Formula, Symmetry, System, Theory, Remark, Result
Ti4SiC2S, P-6m2, -, r²SCAN, -, volume 12.7 Å³/atom
Co3Pt, Pm-3m, -, GGA-PBEsol, without LO-TO splitting, highest zone-center phonon frequency 222 cm-1
LaScCu2Ga2, P-3m1, at 3 GPa, HSE, without LO-TO splitting, highest zone-center phonon frequency 240 cm-1
CsCdSbCl6, P312, -, v2-sregTM, doubtful, mean electron effective mass 1.24 m_e
Mg3CdAt8, I-42m, -, r2SCAN+D3(BJ), -, highest zone-centre vibration of the computed cell 292.8 cm⁻¹; energy of mixing from MgAt2 and CdAt2 in the P42/nmc structure 0.375 meV/atom
SrZn2GaGe, I4mm, -, MS-PBEl, -, volume 20.4 Å³/atom
CuNbO3, C2/m, -1.5% biaxial strain in the (100) plane, r²SCAN, -, lowest optical phonon at the zone centre (negative if imaginary) 38.14 cm⁻¹
ordered Hg0.25Mg0.75Te, Amm2, -, CHGNet 0.3.0 (machine-learned potential), -, volume 34.9 Å³/atom
B1 CaPo, -, -, GGA-PBEsol, -, birefringence (extraordinary less ordinary index) 0.000
Cd3ZnS3Se, P3m1, -, HSE, -, calculated band gap 1.78 eV
GaO, Immm, at 2 GPa, GW (G₀W₀@HSE06), -, calculated band gap 4.16 eV
YVIr2Al, I-4m2, -, GGA-PBEsol, -, bulk modulus 170 GPa